Compound  Symmetry  Functional  Result
Hg2 Mg3 Na1  Pmma  r2SCAN  density 6.34 g/cm3; decomposition energy ΔEd (compound minus competing phases) 14 meV atom⁻¹; cohesive energy 1.39 eV/atom; DOS at the Fermi level 0.32 per eV per atom
Ir4Cu2B3  Amm2  r2SCAN  incompressibility 267 GPa